DFT results

Calculations on the reaction HI* → H* + I* on Al-terminated Al3Ta(110) precovered with 6.5 I per nm² (slab cell with a surface area of 1.4 nm²) with r2SCAN+rVV10//rev-vdW-DF2 (remark: the same calculation in rev-vdW-DF2 missed its lab check on clean surfaces' barriers; the surface itself rearranges; the layer rearranges into a lower form than its reference; the layer rearranges into a higher form than its reference, and a lower one may exist; an adsorbed state may be short-lived; the layer has a lower arrangement that the search missed; the products may have a lower form, or attract) yield an activation energy of the reverse reaction from the separately adsorbed products of 1.15 eV.

With RPBE//rev-vdW-DF2, we obtain for SiHCl3* dissociation to SiHCl2* + Cl* on the (100) face of Ni-terminated δ-Ni2Si, axes chosen so that b < a < c, carrying 13.4 Si per nm² (slab cell with a surface area of 1.05 nm²) (remark: the surface itself rearranges) an activation energy of the reverse reaction from the separately adsorbed products of 2.02 eV.

Calculations on AlH(CH3)2* dissociation to Al(CH3)2* and H* on the Al/Rh-terminated RhAl(110) surface at a preadsorbed Cl coverage of 5.9 nm⁻² (slab cell with a surface area of 1.01 nm²) with optB88-vdW//rev-vdW-DF2 (remark: the same calculation in rev-vdW-DF2 missed its lab check on clean surfaces' barriers; the layer rearranges into a higher form than its reference, and a lower one may exist) yield an activation energy of the reverse reaction from the separately adsorbed products of 0.15 eV and an E_TS relative to the gas-phase reactant of -2.04 eV.

Calculations on SiH3Cl* → SiH2Cl* + H* on CoSi2(111), Si-terminated, 6.3 CH2CHCH2 nm⁻² precoverage (slab cell with a surface area of 1.12 nm²) with RPBE//rev-vdW-DF2 (remark: the surface itself rearranges; the layer rearranges into a higher form than its reference, and a lower one may exist; the barrier may be too high, as the path starts above the reactants' lowest state; the search may have missed a lower arrangement of the layer; a lower path may have been missed; DFT didn't follow the whole path) yield an activation energy of the reverse reaction from the separately adsorbed products of 1.56 eV.

With RPBE//rev-vdW-DF2, we obtain for the reaction Mo(C6H6)* → Mo(cyclo[CCHCHCHCHCH])* + H* on Si-terminated Mo3Si(110) precovered with 17.7 Si per nm² (slab cell with a surface area of 1.35 nm²) (remark: the surface itself rearranges; the layer rearranges into a lower form than its reference; the barrier may be far too high, as the path may not begin at the reactant's lowest pose; the search may have missed a lower arrangement of the layer; the barrier may be too low, as DFT didn't follow the whole path) an activation energy of the reverse reaction from the separately adsorbed products of 1.31 eV.

Calculations on the reaction Si3H8* → SiH3SiH2SiH2* + H* on Si-terminated C54-TiSi2(111) precovered with 1.7 C6H6 per nm² (1.82 nm² cell) with r2SCAN+rVV10//rev-vdW-DF2 (remark: the same calculation in rev-vdW-DF2 missed its lab check on clean surfaces' barriers; an adsorbed state may be short-lived; the saddle is mainly another motion than the bond's breaking) yield an activation energy of the reverse reaction from the separately adsorbed products of 0.46 eV.

Calculations on the reaction CO2* → CO* + O* on Si-terminated tetragonal MoSi2(112) precovered with 9.7 CO per nm² (slab cell with a surface area of 1.24 nm²) with RPBE//rev-vdW-DF2 (remark: the surface itself rearranges; the layer rearranges into a lower form than its reference; an adsorbed state may be short-lived; the layer has a lower arrangement that the search missed; the layer rearranges into a higher form than its reference, and a lower one may exist; may include a further rebuilding of the surface; the products may have a lower form, or attract) yield an activation energy of the reverse reaction from the separately adsorbed products of 0.25 eV.

With optB88-vdW//rev-vdW-DF2, we obtain for the reaction Si3H8* → SiH3SiHSiH3* + H* on Ru/Si-terminated CsCl-type RuSi(110) precovered with 7.2 Cl per nm² (0.97 nm² cell) (remark: the same calculation in rev-vdW-DF2 missed its lab check on clean surfaces' barriers; the surface itself rearranges; the layer rearranges into a higher form than its reference, and a lower one may exist; an adsorbate has partly split; an adsorbed state may be short-lived; the barrier may be too high, as the path starts above the reactants' lowest state) an activation energy of the reverse reaction from the separately adsorbed products of 0.70 eV.

Calculations on the loss of one H atom from adsorbed SiH4 to the Mo(321) surface, leaving SiH3* and H*, at a chlorine precoverage of 7.2 atoms per nm² (slab cell with a surface area of 1.11 nm²) with optB88-vdW//rev-vdW-DF2 (remark: the same calculation in rev-vdW-DF2 missed its lab check on clean surfaces' barriers) yield an activation energy of the reverse reaction from the separately adsorbed products of 1.42 eV and an E_TS relative to the gas-phase reactant of -0.66 eV.

With optB88-vdW//rev-vdW-DF2, we obtain for the surface reaction SiH3Cl* → SiH3* + Cl* over IrSi(011), Si-terminated, axes b < a < c, with a preadsorbed Si density of 7.6 per nm² (slab cell with a surface area of 1.57 nm²) (remark: the same calculation in rev-vdW-DF2 missed its lab check on clean surfaces' barriers; the surface itself rearranges) an activation energy of the reverse reaction from the separately adsorbed products of 1.51 eV.

With RPBE//rev-vdW-DF2, we obtain for the reaction CH3CH2OH* → CH2CH2OH* + H* on Ir(111) precovered with 2.9 CH2CHCH2 per nm² (1.03 nm² cell) an activation energy of the reverse reaction from the separately adsorbed products of 0.80 eV.

Calculations on the reaction WOF* → WF* + O* on Si-terminated tetragonal WSi2(112) precovered with 9.6 F per nm² (1.24 nm² cell) with optB88-vdW//rev-vdW-DF2 (remark: the same calculation in rev-vdW-DF2 missed its lab check on clean surfaces' barriers; the surface itself rearranges; the barrier may be too high, as the path starts above the reactants' lowest state; may include a further rebuilding of the surface) yield an activation energy of the reverse reaction from the separately adsorbed products of 1.42 eV.

Calculations on SiH3Cl* dissociation to SiH3* and Cl* on the Co/Si-terminated CoSi(100) surface at a preadsorbed PF3 coverage of 4.3 nm⁻² (slab cell with a surface area of 1.17 nm²) with r2SCAN+rVV10//rev-vdW-DF2 (remark: the same calculation in rev-vdW-DF2 missed its lab check on clean surfaces' barriers; the slab's lower magnetic state isn't used) yield an activation energy of the reverse reaction from the separately adsorbed products of 1.06 eV, an E_TS relative to the gas-phase reactant of -0.61 eV and a coverage-induced shift of the transition-state energy from its clean-surface value, both relative to the gas phase of 0.73 eV.

Calculations on the reaction Al(CH3)3* → Al(CH3)2* + CH3* on Al-terminated RuAl(100) precovered with 1.9 tmm per nm² (1.07 nm² cell, tmm: trimethylenemethane) with r2SCAN+rVV10//rev-vdW-DF2 (remark: the same calculation in rev-vdW-DF2 missed its lab check on clean surfaces' barriers) yield an activation energy of the reverse reaction from the separately adsorbed products of 0.74 eV.

With RPBE//rev-vdW-DF2, we obtain for the reaction HCOOH* → HCO* + OH* on Ru(0001) precovered with 1.3 dmbd per nm² (1.59 nm² cell, dmbd: 2,3-dimethylbutadiene) (remark: an adsorbed state may be short-lived) an activation energy of the reverse reaction from the separately adsorbed products of 0.60 eV.

Calculations on the reaction Ta(Cp)* → Ta* + (Cp)* on Si-terminated TaSi2(10-12) precovered with 15.7 Si per nm² (slab cell with a surface area of 1.53 nm²) with rev-vdW-DF2 (remark: this method missed its lab check on clean surfaces' barriers; the surface itself rearranges; the layer rearranges into a lower form than its reference; an adsorbed state may be short-lived; the layer has a lower arrangement that the search missed; the layer is metastable; DFT didn't follow the whole path) yield an activation energy of the reverse reaction from the separately adsorbed products of 2.31 eV.

Calculations on the reaction SiH3Cl* → SiH3* + Cl* on Si-terminated MnP-type RhSi(011) (axes b < a < c) precovered with 4.4 CH2CHCH2 per nm² (1.58 nm² cell) with RPBE//rev-vdW-DF2 (remark: the layer rearranges into a higher form than its reference, and a lower one may exist; the path may rise further; only an estimate, as no saddle converged) yield an activation energy of the reverse reaction from the separately adsorbed products of 1.10 eV and an E_TS relative to the gas-phase reactant of 2.25 eV.

With optB88-vdW//rev-vdW-DF2, we obtain for the splitting of surface-bound SiH3CH3 into adsorbed SiH2CH3 and one hydrogen adatom on the silicon-terminated (10-12) face of NbSi2 precovered with 6.5 bromine atoms per square nanometer (slab cell with a surface area of 1.53 nm²) (remark: the same calculation in rev-vdW-DF2 missed its lab check on clean surfaces' barriers; the surface itself rearranges) an activation energy of the reverse reaction from the separately adsorbed products of 0.79 eV and an E_TS relative to the gas-phase reactant of 0.51 eV.

With rev-vdW-DF2, we obtain for the surface reaction CH3CHCH2* → CH2CHCH2* + H* over PtSi(011), Si-terminated, axes b < a < c, with a preadsorbed Si density of 15.8 per nm² (slab cell with a surface area of 1.58 nm²) (remark: this method missed its lab check on clean surfaces' barriers; the surface itself rearranges; the layer rearranges into a lower form than its reference; an adsorbed state may be short-lived; the barrier may be too high, as the path starts above the reactants' lowest state; the search may have missed a lower arrangement of the layer) an activation energy of the reverse reaction from the separately adsorbed products of 1.84 eV.

Calculations on the reaction Si2H6* → SiH3SiH2* + H* on Ni/Si-terminated NiSi(111) precovered with 6.9 Cl per nm² (1.16 nm² cell) with r2SCAN+rVV10//rev-vdW-DF2 (remark: the same calculation in rev-vdW-DF2 missed its lab check on clean surfaces' barriers; the layer rearranges into a higher form than its reference, and a lower one may exist; the surface itself rearranges; the top lies below the separated reactants or products) yield an activation energy of the reverse reaction from the separately adsorbed products of 0.39 eV.

Calculations on Ir(CH2CHCH)(ads) → Ir(ads) + CH2CHCH(ads) on IrAl(110), mixed Al/Ir termination, Al(CH3) precoverage 5.9 nm⁻² (slab cell with a surface area of 1.02 nm²) with rev-vdW-DF2 (remark: this method missed its lab check on clean surfaces' barriers; the saddle is mainly another motion than the bond's breaking) yield an activation energy of the reverse reaction from the separately adsorbed products of 1.03 eV.

With optB88-vdW//rev-vdW-DF2, we obtain for the loss of one H atom from adsorbed CH3OH to the Rh(111) surface, leaving CH2OH* and H*, at an oxygen precoverage of 11.9 atoms per nm² (slab cell with a surface area of 1.01 nm²) (remark: the same calculation in rev-vdW-DF2 missed its lab check on clean surfaces' barriers; the layer rearranges into a higher form than its reference, and a lower one may exist; the barrier may be too high, as the path starts above the reactants' lowest state) an activation energy of the reverse reaction from the separately adsorbed products of 0.30 eV.

Calculations on SiH2Cl2* → SiHCl2* + H* on NiSi2(111), Si-terminated, 1.7 PF3 nm⁻² precoverage (slab cell with a surface area of 1.15 nm²) with RPBE//rev-vdW-DF2 (remark: an adsorbed state may be short-lived) yield an activation energy of the reverse reaction from the separately adsorbed products of 1.39 eV.

With rev-vdW-DF2, we obtain for the reaction AlH(CH3)2* → AlH(CH3)* + CH3* on Al/Ni-terminated NiAl(110) precovered with 2.4 acac per nm² (1.64 nm² cell, acac: acetylacetonate) (remark: this method missed its lab check on clean surfaces' barriers) an activation energy of the reverse reaction from the separately adsorbed products of 0.74 eV and an E_TS relative to the gas-phase reactant of -1.22 eV.